dissociative electron attachment to gas-phase SbF3 yielding F⁻ and SbF2 by r²SCAN-D4//ωB97X-D3(BJ) (remark: not checked against measurements) => thermochemical threshold energy at 0 K 1.69 eV
GaN (wurtzite), Ca content 33.3% and Nb content 16.7% of cation sites, cell and ions relaxed to zero stress, one Ga24Ca16Nb8N48 SQS cell, single ferroelectric domain by r²SCAN (remark: the same calculation in r2SCAN+rVV10 missed its lab check; uncertain, as one strain is very soft) => piezoelectric constant d31 -5.4 pm/V, piezoelectric constant d15 -4.3 pm/V
LiIr (space group P-6m2, No. 187), after r2SCAN structural relaxation by PBEsol + Boltzmann transport with a constant mean free path (remark: not checked against measurements) => transverse orbital magnetoresistance Δρ/ρ (averaged over three axes, with field times mean free path at 100 T nm) 0.33 %, transverse orbital magnetoresistance Δρ/ρ (averaged over three axes, with field times mean free path at 1000 T nm) 14 %, longitudinal orbital magnetoresistance Δρ/ρ (averaged over three axes, with field times mean free path at 100 T nm) 0.12 %, longitudinal orbital magnetoresistance Δρ/ρ (averaged over three axes, with field times mean free path at 1000 T nm) 0.97 %
gaseous SiPh(OMe)2, name: dimethoxo(phenyl)silicon by r²SCAN-D4//ωB97X-D3(BJ) (remark: not checked against measurements) => vertical ionization energy 7.07 eV, adiabatic ionization energy 5.78 eV, vertical electron affinity 0.64 eV, adiabatic electron affinity 1.29 eV, anion vertical detachment energy 2.02 eV
a free-standing (011) film of 8 cation layers cut from polar orthorhombic (Pca21) HfO2, polar axis c, with 1 × (O replaced by N on the positive face and H⁺ added on the negative face) per 37 Å² cell by r²SCAN+rVV10 (remark: not checked against measurements) => mean bond length of O bound to 2 cations (at the polarization's positive face) 1.99 Å, mean Bader charge of O bound to 2 cations (at the polarization's positive face) -1.28 e, mean bond length of O bound to 3 cations (at the polarization's positive face) 2.12 Å, mean Bader charge of O bound to 3 cations (at the polarization's positive face) -1.32 e
HfSiO4 (space group I41/amd), interstitial As, in the lowest form on its migration path by r²SCAN (remark: a rival form or path lies close; not checked against measurements) => relaxation volume (charge -1, Fermi level at the valence band top) 17.6 Å³, relaxation volume (charge -1, Fermi level at the conduction band bottom) 13.6 Å³
4H-SiC(0001), otherwise H-terminated, reaction SiHCl3(g) → SiCl3* + H* (dissociative adsorption) at two neighbouring top atoms (bare Si and bare Si), in-plane supercell area 0.98 nm² by rev-vdW-DF2//r²SCAN+rVV10 (remark: r2SCAN+rVV10 missed its lab check on barriers; a barrierless path may exist; a spin crossing wasn't calculated; its electronic state is in doubt) => activation barrier (from the adsorbed state) -0.05 eV, transition-state energy (relative to the separated reactants) -0.39 eV, reverse barrier 2.34 eV, overall barrier (largest rise from any state to a later one) 0.00 eV
the reaction IrH(CO)3* + H* → Ir(CO)3* + H2* on Al/Ir-terminated IrAl(110) by harmonic transition-state theory on r²SCAN+rVV10//rev-vdW-DF2 (remark: the same calculation in rev-vdW-DF2 missed its lab check on barriers; only an estimate, as no saddle converged) => log10 of the forward rate constant in s⁻¹ (200 °C, per site at unit coverages) -2.6, log10 of the forward rate constant in s⁻¹ (300 °C, per site at unit coverages) 0.1, log10 of the forward rate constant in s⁻¹ (400 °C, per site at unit coverages) 1.9, log10 of the backward rate constant in s⁻¹ (300 °C, per site at unit coverages) 4.8